Simulation summary

When rhombohedral Al1 In2 N5 Sc2 (R3m) (under 2 GPa) is calculated with DFT-r2SCAN, the static dielectric constant κ is 35.0.
We ran DFT-PBEsol on monoclinic Mg2 O10 Ti1 Zr3 (Cm) and found that its static dielectric constant κ is 21.9.
When monoclinic Na1 P1 S2 (C2/c) is calculated with DFT-PBEsol (remark: doubtful), the static dielectric constant κ is 54.1.
We ran DFT (LDA) on hexagonal Br1 F2 K1 (P63/mmc) and found that its static dielectric constant κ is 5.0.
When trigonal C3 Si2 Ti1 (P3m1) is calculated with r²SCAN+D3(BJ)-ATM, the static dielectric constant κ is 16.0.
When MgBeGe2P4 (I-4) is calculated with DFT-PBEsol (remark: doubtful), the static dielectric constant κ is 12.5.
We ran DFT (LDA) on rhombohedral Mg1 O6 Sn1 Y2 (R-3) and found that its static dielectric constant κ is 15.7.
We ran DFT-r2SCAN on trigonal F6 Mg1 Zn2 (P-31m) (under 16 GPa) and found that its static dielectric constant κ is 6.8.
When tetragonal Ga1 I4 Na3 (I4/mmm) is calculated with DFT-PBEsol, the static dielectric constant κ is 12.8.
We ran DFT-r2SCAN on orthorhombic Ba2 S4 Sn1 (Ama2) and found that its static dielectric constant κ is 10.8.
When tetragonal Be1 S1 Te4 Zn4 (I-4) is calculated with DFT-PBEsol, the static dielectric constant κ is 10.7.
When trigonal H6 Ir1 K1 Pb1 (P3m1) is calculated with DFT-PBEsol, the static dielectric constant κ is 22.1.
When rhombohedral Bi2 Ca1 O6 Sr1 (R3) (biaxial ε_∥ = -1.5%, (10-10) plane) is calculated with DFT-PBEsol, the static dielectric constant κ is 20.5.
When Cd2Zn2S3Se (Cmm2) (+2.4% uniaxial strain along [010]) is calculated with DFT-PBEsol (remark: doubtful), the static dielectric constant κ is 10.1.
When monoclinic Br2 Cd1 Cl1 Cs1 (P21/m) is calculated with DFT-PBEsol, the static dielectric constant κ is 8.3.
When Na2LaBiTeS3 (Pm) is calculated with DFT-r2SCAN, the static dielectric constant κ is 26.9.